DFT results

Compound & Space group & System & Theory & Remark & Result \\
\hline
polar orthorhombic (Pca21) Hf0.5Zr0.5O2 with Cd on 3.12% of the cation sites and compensating vacancies on 1.56% of the O sites & - & stress-free, one quasi-random Zr16Hf15CdO63 cell, single domain, axis 1 the long one and 3 along the polarization as counted from fluorite & LDA & not checked against measurements & C$_{11}$ 398 GPa; C$_{22}$ 387 GPa; C$_{33}$ 382 GPa; C$_{23}$ 135 GPa; C$_{13}$ 135 GPa; C$_{12}$ 165 GPa \\
oxidation of the Si–H bond in the SiGe cluster model SiH(GeH$_3$)$_2$–H by H$_2$O$_2$ in aqueous solution & - & 3 further explicit waters, etchant at 1 mol/L, an alternative to the lowest path found, one-step oxidation & LC-ωPBE-D3(BJ)/SMD//B3LYP-D4 & this method missed its lab check; a closed shell was kept, though an open one is lower & Gibbs energy of activation at 25 °C taken as the largest increase from the reactants or any preceding minimum 208.3 kJ mol⁻¹ \\
tetragonal (P42/nmc) ZrO$_2$ doped with 12.5 at.% Ti (cation basis) & - & clamped to the polar phase's (111) plane at +2% biaxial strain, in its own lowest orientation, one quasi-random Zr28Ti4O64 cell & LDA & not checked against measurements; the tetragonal cell is distorted, and is tetragonal only on average & calculated energy band gap (counting any defect levels) 3.04 eV \\
CoSi$_2$(311) surface & Fm-3m & fluorite-type structure, 16.0 Å slab, relaxed in the 1×1 cell, cut between atomic planes 0.40 Å apart, with Co outermost on one side and Si on the other, on the side cut with Si outermost, for the Si atom 2.24 Å below the outermost atom & r²SCAN & may be of another magnetic state; r2SCAN probably overstates the clean faces' magnetism & outward relaxation relative to the bulk-terminated position -0.03 Å; displacement parallel to the surface from the ideal bulk site 0.01 Å; q$_{Bader}$ 0.61 e; minimum Si-Co distance 2.276 Å \\
(21-31) boundary between twin-related grains of AlB$_2$-type TiB$_2$ & - & - & r²SCAN + Landauer transport & this method missed its lab check on pure metals' clean boundaries & spin-up resistance-area product 7.45 fΩ m²; specific resistance for spin-down electrons 10.9 fΩ m² \\
one Pb atom on suspended graphene with a hexa-vacancy comprising one hexagonal ring & - & - & HSE06+rVV10 on r²SCAN+rVV10 geometries & the same calculation in r2SCAN+rVV10 missed its lab check & depth of the deepest binding site below the free-atom energy (positive if bound) 5.66 eV; transition-state energy for penetration relative to the free atom -5.67 eV; energy at the global minimum site vs. adatom on the pristine sheet -5.21 eV; energy difference between the penetration transition state and an adatom on the pristine sheet, positive if the transition state is higher -5.21 eV \\
Rh$_2$Si(011) surface & Pnma & outer planes as cut: Rh2/Rh2/Rh2/Si2 at depths of 0.0/0.4/1.3/1.4 Å, axes: 5.5 × 3.9 × 7.4 Å & r²SCAN+rVV10//rev-vdW-DF2 & not checked against measurements & work function Φ 4.72 eV \\
diamond cubic Si & - & Tl$_{\mathrm{Si}}$, charge 0, spin 1/2, about C3v symmetry, nucleus: Si with 3 Si at 2.32 to 2.35 Å and 1 Tl at 2.53 Å, 4.14 Å from the atom with the most spin, mean of 3 alike & HSE06 & probably depends on the cell's size; the isotropic part lacks core polarization & ²⁹Si A-tensor principal component of least magnitude -4.39 MHz; middle principal silicon-29 HFC value by magnitude 6.11 MHz; largest-magnitude principal value of the ²⁹Si hyperfine tensor 6.76 MHz \\
freestanding ZrO$_2$ membrane with (010) faces and 6 cation layers, derived from the antipolar orthorhombic Pbca polymorph & - & indexed on a 10.1 × 5.3 × 5.1 Å cell, at -1.5% biaxial strain, bare & r²SCAN+rVV10 & not checked against measurements & bond length averaged over cation layer 1 as counted from each of the two surfaces 2.067 Å; bond length averaged over cation layer 2 as counted from each of the two surfaces 2.133 Å; bond length averaged over cation layer 3 as counted from each of the two surfaces 2.140 Å \\
a-In–Ga–Zn–O with cation ratio In:Ga:Zn = 5:1:3 & - & In atom (bonded to 6 O; 2.51 Å from the defect) at interstitial H (charge +1; as a hydroxyl; nearest metals In at 2.3 Å, In at 2.5 Å, In at 2.6 Å, Ga at 2.6 Å and In at 3.2 Å) & HSE06 on r²SCAN geometries & such values missed their lab check, which had only other elements; a learned potential made the glass & C_Q(¹¹⁵In) 191 MHz \\
MoSi$_2$ & I4/mmm & self-supporting film (orientation (001), thickness 0.78 nm), 6 atomic layers, both faces Si-terminated and cut 1.29 Å above the next Mo layer, 300 K, current along [110] & r²SCAN & not checked against measurements; very sensitive to the Fermi level & ballistic conductance per unit width 3.27 G₀/nm; area-specific ballistic conductance G$_{bal}$/A 0.324 ×10¹⁵ S/m²; ballistic conductance per area normalized to the bulk value 2.88; fraction of bulk conductivity at the same constant scattering time 2.28 \\
bare (111) face of copper & - & reaction Hf(NMe2)4 → C8H23HfN4* + H* (by C-H scission; Hf(NMe2)4 = tetrakis(dimethylamido)hafnium) at a full inhibitor layer of CF3COOH (bound by CF3COOH → C2O2F3* + ½ H2; 6.1 per nm²), less one molecule per cell,, 1.48 nm² cell, gas at 10 Pa & transition-state theory on optB88-vdW//r²SCAN+rVV10 & not checked against measurements; assumes that the H is carried off; with estimated vibrations & log10 of the net turnover frequency in s⁻¹ at 150 °C, neglecting competing reactions 3.5; log10 of the net turnover frequency in s⁻¹ at 250 °C, neglecting competing reactions 1.9; log10 of the net turnover frequency in s⁻¹ at 350 °C, neglecting competing reactions 0.8 \\
appearance of F⁺ from gaseous CF$_3$NO under electron impact (co-products: CF$_2$NO + 2 e⁻) & - & parent molecule: trifluoronitrosomethane & ωB97M-V//ωB97X-D3(BJ) & - & thermochemical threshold at 0 K 21.72 eV \\
amorphous In-Ga-Zn oxide (In:Ga:Zn = 3:1:2) & - & O atom (neighbours In at 2.06 Å (which has 5 O), In at 2.08 Å (6 O), In at 2.10 Å (6 O)), defect-free, quenched sample 4, rearranged to a lower form, 1 eV broadening, energy scale calibrated to ZnO's measured peak & r²SCAN with half a core hole & such values missed their lab check; a learned potential made the glass & E$_{onset}$ (O K-edge, σ = 0.25 Mb) 530.89 eV; O K-edge XAS intensity-weighted average energy (IWAE, 528–548 eV) 538.50 eV; O K-edge XAS peak position (1st of 3 peaks) 533.3 eV; absorption peak position E$_{peak}$ at the O K edge (peak 2 of 3) 537.3 eV; energy position of peak 3 of 3 in the O K-edge absorption spectrum 540.0 eV \\
melt-quenched amorphous InGaZnO$_4$ (quench rate 270 K/ps) & - & O atom (bonded to 2 In, 1 Ga and 1 Zn; 2.44 Å from the defect) at interstitial H (charge -1; as H on metal; nearest metals Ga at 1.7 Å, Zn at 1.8 Å, Zn at 2.6 Å, In at 3.0 Å and Ga at 3.1 Å) & HSE06 on r²SCAN geometries & such values missed their lab check; a learned potential made the glass; usually not the lowest form at this charge & C_Q(¹⁷O) 1.88 MHz \\
one Zr atom on free-standing graphene with a divacancy whose 4 rim atoms are replaced by O & - & - & HSE06+rVV10 on r²SCAN+rVV10 geometries & the same calculation in r2SCAN+rVV10 missed its lab check; a lower state that displaces an atom of the sheet isn't counted & depth of the deepest binding site below the free-atom energy (positive if bound) 5.47 eV; energy at the global minimum site vs. adatom on the pristine sheet -3.46 eV \\
missing O atom at the (010) 180° domain wall of ferroelectric orthorhombic HfO$_2$ (space group Pca2₁) & - & with the tetragonal pattern kept and the polar layers in register, charge +2, defect at (0.25, 0.25, 0.25) of the non-polar parent's cell, 4-fold O site, one defect per 53 Å² of wall & r²SCAN on r²SCAN+rVV10 geometries & not checked against measurements; uncorrected for its images' field, which can attract the wall & magnitude of ΔE between the domains on either side of the wall 0.001 eV \\
polar orthorhombic (Pca21) ZrO2 with Y on 12.5% of the cation sites, Ti on 6.25% of the cation sites and compensating vacancies on 3.12% of the O sites & - & stress-free, one quasi-random Zr26Y4Ti2O62 cell & r²SCAN+rVV10 & the polar phase is strongly distorted & CN_eff(O) 3.3; mean bond length of oxygen atoms 2.137 Å \\
bare Ru(0001) & - & gain peak (mostly the symmetric N-H stretch of NH2 bonded to two Ru) in the infrared difference spectrum (after less before, reacting groups only, field normal to the surface, 20 cm-1 line width) of the step NH3 → NH2* + H* (NH3 dissociates at a bond to H), 1.0 nm² cell & r²SCAN+rVV10 & such values missed their lab check in r2SCAN+rVV10; the product may have lower forms & ω$_{harm}$ 3406 1/cm \\
arsenic-doped Si$_3$Ge (P-4m2) containing 2.5×10²⁰ cm⁻³ of substitutional As_Si (0.694% of that sublattice) & - & ordered alloy, periodic array of neutral dopants, site beside 2 Si and 2 Ge, at the undoped r2SCAN lattice, site symmetry mm2, no spin-orbit coupling & LAK on r²SCAN geometries & the same calculation in HSE06 missed its lab check; another form is close in energy, and other methods may prefer it & c-axis optical effective mass of the undoped host at the same electron density in the rigid-band approximation 0.359 m0; rigid-band optical mass m*$_{opt}$ perpendicular to c of the undoped crystal at matched electron density 0.515 m0 \\
loss of one O atom from adsorbed CH$_2$CO to the Co(0001) surface, leaving CH$_2$C* and O* & - & - & optB88-vdW//rev-vdW-DF2 & the same calculation in rev-vdW-DF2 missed its lab check & activation energy from the adsorbed reactant 0.80 eV; E$_{TS}$ relative to the gas-phase reactant -0.55 eV \\
polar orthorhombic (Pca21) Hf$_{0.5}$Zr$_{0.5}$O$_2$ with Gd on 12.5% of the cation sites and compensating vacancies on 3.12% of the O sites & - & (001) film at +2% biaxial strain, one quasi-random Hf14Zr14Gd4O62 cell & r²SCAN+rVV10 & not checked against measurements & unit-cell parameter a 5.373 Å; unit-cell edge b 5.189 Å; c lattice parameter 5.075 Å \\
gas-phase reaction Ca(thd)2 → Ca(thd) + thd & - & thd: 2,2,6,6-tetramethyl-3,5-heptanedionato & a collision-limit estimate on PBE0-D3(BJ) & not checked against measurements & upper bound on log10(k∞/s⁻¹) at 200 °C -34.7; upper bound on log10(k∞/s⁻¹) at 300 °C -24.8; upper bound on log10(k∞/s⁻¹) at 400 °C -17.8 \\
aqueous conversion of [Fe(C3H2O4)(H2O)4] (octahedral, quintet, ligand bound by 2 carboxyl O) to [Fe(C3H2O4)(H2O)3] (trigonal bipyramidal, quintet, ligand bound by 2 carboxyl O) & - & balanced by liquid water; ligand, in any protonation state: malonate & PBE0-D3(BJ)/SMD//B3LYP-D4 with no outer waters & not checked against measurements & standard-state Gibbs free energy change (25 °C) 3.7 kJ mol⁻¹ \\
the gas-phase dissociative electron attachment e⁻ + OCH2CF3 → CF3CHO⁻ + H & - & parent molecule: 2,2,2-trifluoroethoxyl radical & B2GP-PLYP-D3(BJ)//ωB97X-D3(BJ) & not checked against measurements & thermochemical threshold at 0 K 0.50 eV \\
In adatom on a freestanding 2H-WSe$_2$ monolayer & - & - & rev-vdW-DF2 & not checked against measurements & binding energy of the free neutral atom to the sheet (positive if bound) 0.96 eV \\
amorphous In-Ga-Zn oxide (In:Ga:Zn = 5:1:6) & - & Zn atom (bonded to 4 O and 1 H; to 4 O without the defect; 2.21 Å from the defect) at interstitial H (charge -1; as H on metal; nearest metals In at 1.8 Å, Zn at 2.2 Å, Zn at 2.5 Å, Zn at 3.2 Å and In at 3.3 Å) & HSE06 on r²SCAN geometries & such values missed their lab check; a learned potential made the glass; usually not the lowest form at this charge; the sign means little, as η is near 1 & electric quadrupole interaction constant C_Q(⁶⁷Zn) 24.0 MHz \\
amorphous ternary oxide containing gallium and zinc in a mole ratio of 1 to 2 & - & Zn atom (bonded to 4 O; 2.10 Å from the defect) at an O vacancy holding one H (charge -1; as H on metal; the missing O was bonded to 4 Zn; nearest metals Zn at 1.6 Å, Zn at 1.8 Å, Zn at 1.9 Å, Zn at 2.1 Å and Zn at 2.9 Å) & r²SCAN & such values missed their lab check; a learned potential made the glass; it may ionize in a larger cell; metals trap two of the electrons, and in HSE06 such forms are almost never as stable as charge +1 & electric quadrupole interaction constant C_Q(⁶⁷Zn) -19.4 MHz; η$_Q$ 0.55 \\
amorphous Al2O3 with 7.2 OH per nm², carrying the product of O-H* + Ru(tmm)(CO)3 → O-Ru(CO)3(tmm·H)* & - & reaction Ru(CO)3(tmm·H)* + H2 → Ru(CO)2(tmm·H)(H2)* + CO, 1.11 nm² cell, gas at 10 Pa & transition-state theory on HSE06-D3(BJ)//r²SCAN+rVV10 & not checked against measurements; a higher saddle may lie on the way; a lower path may exist; one patch of a glass that a learned potential made; the ligand could probably leave far faster unaided; the precursor's own reaction is doubtful; the saddle covers only part of the step; the saddle may be that of another motion; the slab has a lower form; with estimated vibrations & activation energy for reaction out of the adsorbed state from the Arrhenius equation at 250 °C 1.38 eV; log10 of the rate constant from the adsorbed state in s⁻¹ at 250 °C 1.0; log10 of the backward rate constant (s⁻¹) at 250 °C 9.3; log10 of the probability of reaction per gas-surface collision at 250 °C -11.5 \\
interstitial H in a stack of orthorhombic Hf0.5Zr0.5O2 between TiN(111) electrodes & - & 1.8 Å from the electrode's outer plane at interface 2, 6.3×10¹³ per cm² & LAK & one site in one model & number of electrons transferred from the defect to the electrode (Bader) -0.15; Bader charge on H -0.70 e \\
amorphous Al5W & - & melt-quenched & PBEsol & a learned potential made the glass & closest W···W contact 2.55 Å; W–Al distance of closest approach 2.53 Å; closest Al···Al contact 2.48 Å \\
one Sn atom adsorbed on suspended graphene with an SW(55-77) defect & - & where it lands, in a periodic sheet of 72 atoms & r²SCAN+rVV10 & - & electron work function at the surface on the atom's side 3.96 eV \\